Calculated properties

Formula & Symmetry & Functional & Result \\
\hline
U$_2$Pu$_3$O$_{10}$ & C2/m & r²SCAN+U & hull distance 1 meV atom⁻¹; density 11.35 g/cm3 \\
Mn$_2$ZrNbO$_8$ & Cmmm & r²SCAN+U & DOS(E$_F$) 0.15 per eV per atom \\
BaNdCuO$_2$(BO$_3$) & P4bm & r2SCAN & K$_0$ 119 GPa \\
K2Zn5P4 & Cmcm & r²SCAN + spin-orbit coupling & valence-band spin splitting 0.00 meV; VB spin-splitting coefficient α 0.00 eV Å; SOC-induced conduction-band spin splitting 0.00 meV; spin-splitting coefficient α$_{CB}$ 0.00 eV Å \\
TiPt$_3$Al$_2$ & P-3m1 & r2SCAN & minimum Pt–Al interatomic distance 2.49 Å; minimum Ti–Pt interatomic distance 2.64 Å \\
Mg$_2$HfS$_4$ & P4$_1$22 & r2SCAN & theoretical E$_g$ 2.1 eV \\
SrCu$_4$Sn$_2$ & I4/mcm & r2SCAN & shear modulus of elasticity 36.0 GPa; Young's modulus E 94.5 GPa; Poisson's ratio σ 0.31; density 7.43 g/cm3; modulus of hydrostatic compression 83.3 GPa; universal anisotropic index 1.0 \\
Sr$_4$PdCu$_3$ & Pmm2 & r2SCAN & Drude plasma frequency 3.59 eV; rms band velocity at the Fermi level 5.54 ×10⁵ m/s; resistivity–mean free path product (ρλ) 22.3 ×10⁻¹⁶ Ω m²; ħω_p,min 2.49 eV; maximum plasma frequency 4.47 eV; resistivity × MFP along the best axis 14.9 ×10⁻¹⁶ Ω m² \\
Ba$_2$HCl$_2$F & P4/nmm & r2SCAN & atomic volume 23 Å3/atom \\
Ca$_6$MgNi & R-3m & r2SCAN & width of the hyperbolic frequency range 0.00 eV; mean interband ε″ (800–2500 nm) 35 \\
V2Rh3Ir3 & Pmmm & r2SCAN & D(E$_F$) with spin-orbit interaction 0.46 per eV per atom; E$_{coh}$ (SOC) 6.01 eV per atom \\
MgRuAl$_{11}$ & C2/m & r2SCAN & minimum Ru–Al interatomic distance 2.57 Å; Al–Al nearest-neighbor distance 2.60 Å; minimum Mg–Al interatomic distance 3.18 Å \\
CdCoTeO6 & P-31c & r²SCAN+U & hull distance 15 meV atom⁻¹; density 6.21 g/cm3; DFT+SOC formation energy -1.175 eV per atom \\
Ni$_5$Ir$_2$Ga & Fmmm & r2SCAN & ΔE$_f$ -0.1 eV per atom \\
BaMgTe$_2$O$_7$ & Ama2 & r2SCAN & elastic constant C$_{44}$ 27.4 GPa; elastic constant C$_{55}$ 57.6 GPa; elastic constant C$_{66}$ 34.5 GPa \\
LiCo5Se8 & F-43m & r2SCAN & average Bader volume of Li 3.5 Å3; average Bader volume of Co 11.2 Å3; average Bader volume of Se 24.1 Å3 \\